Simulation summary

[HSE06 hybrid DFT] defect chalcopyrite CdIn2Te4 (I-4), carriers: holes: m_h* in the lightest direction (HSE06) = 0.49 m0, HSE06-calculated hole mass m_h along the highest-mass direction = 0.62 m0, assured valence-band density of states effective mass at the HSE06 level = 0.46 m0, valence band complexity factor N_v*K* from HSE06 = 0.8, assured hole Fermi surface complexity factor (HSE06) = 0.8, smallest HSE06 direct gap between the top two valence bands near the band edge = 0.06 eV
[HSE06 hybrid DFT] InCd2AgS4 (Pmn21), carriers: holes: m_h* in the lightest direction (HSE06) = 0.89 m0, HSE06-calculated hole mass m_h along the highest-mass direction = 1.60 m0, assured valence-band density of states effective mass at the HSE06 level = 1.44 m0, valence band complexity factor N_v*K* from HSE06 = 1.3, assured hole Fermi surface complexity factor (HSE06) = 1.3, smallest HSE06 direct gap between the top two valence bands near the band edge = 0.01 eV